## monoclinic Er2Mn3As4 (erbium manganese arsenide) (space group #14)
PBE results
remark: 4f levels left out
computed gap between filled and empty bands at the mesh's k-points, which can be wider than the band gap (0 if under 0.1 eV): 0.00 eV

## trigonal CaAgCrF6 (calcium silver chromium fluoride) (space group #163)
r²SCAN results
computed gap between filled and empty bands at the mesh's k-points, which can be wider than the band gap (0 if under 0.1 eV): 2.71 eV

## orthorhombic Sr2NiGaO5 (strontium nickel gallium oxide) (space group #46)
r²SCAN results
computed gap between filled and empty bands at the mesh's k-points, which can be wider than the band gap (0 if under 0.1 eV): 0.00 eV

## orthorhombic CsNaMnO3 (cesium sodium manganese oxide) (space group #63)
PBE+U results
computed gap between filled and empty bands at the mesh's k-points, which can be wider than the band gap (0 if under 0.1 eV): 0.96 eV

## hexagonal Cs2KCr2F9 (cesium potassium chromium fluoride) (space group #194)
PBE+U results
computed gap between filled and empty bands at the mesh's k-points, which can be wider than the band gap (0 if under 0.1 eV): 4.03 eV

## monoclinic K2PdNi3O6 (potassium palladium nickel oxide) (space group #12)
PBE+U results
computed gap between filled and empty bands at the mesh's k-points, which can be wider than the band gap (0 if under 0.1 eV): 1.63 eV

## tetragonal SbVO4 (space group #109)
PBE+U results
computed gap between filled and empty bands at the mesh's k-points, which can be wider than the band gap (0 if under 0.1 eV): 0.47 eV

## GdBi3Fe4O12 (space group Pm)
PBE+U results
computed gap between filled and empty bands at the mesh's k-points, which can be wider than the band gap (0 if under 0.1 eV): 2.26 eV

## trigonal AgHgFeF6 (silver mercury iron fluoride) (space group #163)
r²SCAN results
computed gap between filled and empty bands at the mesh's k-points, which can be wider than the band gap (0 if under 0.1 eV): 1.31 eV

## orthorhombic Rb3PdFeO4 (rubidium palladium iron oxide) (space group #63)
r²SCAN results
computed gap between filled and empty bands at the mesh's k-points, which can be wider than the band gap (0 if under 0.1 eV): 1.43 eV

## orthorhombic LuFe4Ge2 (lutetium iron germanide) (space group #58)
PBE results
computed gap between filled and empty bands at the mesh's k-points, which can be wider than the band gap (0 if under 0.1 eV): 0.00 eV

## cubic PbV3O4F6 (space group #225)
r²SCAN results
computed gap between filled and empty bands at the mesh's k-points, which can be wider than the band gap (0 if under 0.1 eV): 0.00 eV